HSE06 predicts that N incorporated on the S sublattice (site 5 of 6) in cadmium mercury zinc sulfide (Cd3HgZn2S6) (P3m1) (substituted fraction x = 1/18) has a calculated maximum gap around the Fermi energy of 1.795 eV and a calculated HOMO-LUMO energy gap ΔEHL of 0.000 eV. PBEsol predicts that a (111) film of La6CSb2 (about 12 Å thick (on the ordered crystal's own axes)) has an average DOS within approximately ±0.2 eV of the Fermi level of 1.240 states/eV per atom. LDA gives Sc4BiTe2Se (I4/mmm) (remark: doubtful: it includes the strain energy of another functional's geometry) a formation enthalpy of -1.17 eV per atom. MACE-MPA-0 (machine-learned potential) predicts that the (11-20) face of magnesium tin arsenide (MgSn2As2) (R-3m) (6.1 Å thick film) has a surface energy per unit area of 0.50 J m⁻². WC gives vanadium aluminum germanide (V8AlGe2) (C2/m) an average DOS within approximately ±0.4 eV of the Fermi level of 0.839 states/eV per atom. N12 gives Bi substituting for Se in a sheet of ScSbSeTe2 (1 in 4) (remark: doubtful) a WF of 4.62 eV. HSE06 gives the (110) face of Ta4Ru5Zn intermetallic (P4/mmm) (6.7 Å thick film) a WF of 4.78 eV. HSE06 gives the (010) face of sodium oxide (NaO) (Immm) (14.5 Å thick film) an electron affinity χ of 1.74 eV. WC gives TiTaMo2 (Cmcm) (remark: doubtful: it includes the strain energy of another functional's geometry) a formation enthalpy of -0.12 eV per atom. optB88-vdW predicts that Fe4CoNiSn6 (Immm) (remark: doubtful: it includes the strain energy of another functional's geometry) has a formation enthalpy of 0.12 eV per atom. PBEsol gives iron cobalt nickel selenide (FeCo2NiSe6) (R3) an average DOS within approximately ±0.4 eV of the Fermi level of 0.682 states/eV per atom. optPBE-vdW gives Ca3Pt3Cu (Cmcm) an average DOS within approximately ±0.4 eV of the Fermi level of 0.409 states/eV per atom. HSEsol predicts that Sb incorporated on the Sn sublattice (6-fold site) in a sheet of tin oxide (Sn2O3) (substituted fraction x = 1/12) has a calculated maximum gap around the Fermi energy of 1.200 eV, a calculated HOMO-LUMO energy gap ΔEHL of 1.003 eV, a total spin magnetic moment of the cell of 1 μ_B and a highest spin moment of any atom of 0.186 μ_B. HSE06 gives the (100) face of Cs2MnF2Cl4 (I4/mmm) (13.8 Å thick film) a calculated band gap Eg of 2.02 eV. r²SCAN+rVV10 gives a 2D slab of Mg2Ga2S2Se3 (P-3m1) (1 monolayer) a me* of 0.16 m0. optB88-vdW predicts that BaAu3In3 intermetallic (Pmmn) has a formation enthalpy of -0.51 eV per atom.